DFT results

Task: estimate the DFT (r2SCAN) result for K2LiIrH6 [P-3m1].
Answer: quadrupole coupling size (Li) 0.305 MHz, highest NQR line (Li) 0.152 MHz, field gradient Vzz (H) 1.13 ×10²¹ V/m², field gradient's asymmetry (H) 0.12, quadrupole coupling size (H) 0.078 MHz and highest NQR line (H) 0.061 MHz

Q: What does DFT (r2SCAN) give for rhombohedral In3Ga2F9 [R-3c, #167]?
A: The quadrupole coupling size (Ga) is 6.08 MHz and the highest NQR line (Ga) is 3.04 MHz.

Q: What does DFT (r2SCAN) give for tetragonal RuNbO4 [I4_1md, #109]?
A: The quadrupole coupling size (Nb) is 58.6 MHz and the highest NQR line (Nb) is 9.69 MHz.

Task: estimate the r2SCAN+rVV10 result for monoclinic VSBr [P2_1/m, #11].
Answer: quadrupole coupling size (S) 5.58 MHz, highest NQR line (S) 2.81 MHz, field gradient Vzz (Br) 7.22 ×10²¹ V/m², field gradient's asymmetry (Br) 0.34, quadrupole coupling size (Br) 53.9 MHz and highest NQR line (Br) 27.5 MHz

Q: What does r2SCAN+U give for Zn2CrSbO6 [P21/m]?
A: The quadrupole coupling size (Sb) is 214 MHz and the highest NQR line (Sb) is 64.1 MHz.

Task: estimate the r2SCAN+U+rVV10 result for monoclinic ordered Cs0.5Li0.5FeBr4 [C2/m, #12].
Answer: quadrupole coupling size (Li) 0.032 MHz, highest NQR line (Li) 0.018 MHz, field gradient Vzz (Fe) -1.31 ×10²¹ V/m² and field gradient's asymmetry (Fe) 0.59

Q: What does DFT (r2SCAN) give for orthorhombic PbYCuSe2S [Cmcm, #63]?
A: The quadrupole coupling size (Cu) is 1.34 MHz, the highest NQR line (Cu) is 0.741 MHz, the field gradient Vzz (Se) is 5.36 ×10²¹ V/m², the field gradient's asymmetry (Se) is 0.82, the field gradient Vzz (S) is -5.84 ×10²¹ V/m² and the field gradient's asymmetry (S) is 0.74.

Task: estimate the r2SCAN+rVV10 result for triclinic C15H10ClNOS2 [P-1, #2].
Answer: quadrupole coupling size (N) 4.07 MHz, highest NQR line (N) 3.24 MHz, field gradient Vzz (Cl) 34.5 ×10²¹ V/m², field gradient's asymmetry (Cl) 0.13, quadrupole coupling size (Cl) 68.1 MHz and highest NQR line (Cl) 34.1 MHz

Q: What does DFT (r2SCAN) give for Na2CaThF8 [I-4m2]?
A: The quadrupole coupling size (Th) is 334 MHz, the highest NQR line (Th) is 100 MHz, the field gradient Vzz (F) is 1.88 ×10²¹ V/m² and the field gradient's asymmetry (F) is 0.44.

Task: estimate the DFT (r2SCAN) result for CaMnOS [P63mc].
Answer: quadrupole coupling size (Mn) 55.6 MHz, highest NQR line (Mn) 16.6 MHz, field gradient Vzz (O) 1.84 ×10²¹ V/m², field gradient's asymmetry (O) 0.07, quadrupole coupling size (O) 1.14 MHz and highest NQR line (O) 0.341 MHz

Q: What does r2SCAN+U give for SrLaNiRuO6 [Pc]?
A: The quadrupole coupling size (La) is 49.6 MHz, the highest NQR line (La) is 9.96 MHz, the field gradient Vzz (Ni) is -0.24 ×10²¹ V/m², the field gradient's asymmetry (Ni) is 0.58, the quadrupole coupling size (Ni) is 0.933 MHz and the highest NQR line (Ni) is 0.492 MHz.

Task: estimate the DFT (r2SCAN) result for hexagonal SrAuGa [P6_3/mmc, #194].
Answer: quadrupole coupling size (Ga) 49.9 MHz and highest NQR line (Ga) 25.0 MHz